First-principles data

wurtzite BP
functional: WC
hole mass (harmonic mean over directions): 0.364 m_e

trigonal Hf2TiO6 (P-3m1, trigonal)
functional: r²SCAN
hole mass (harmonic mean over directions): 0.708 m_e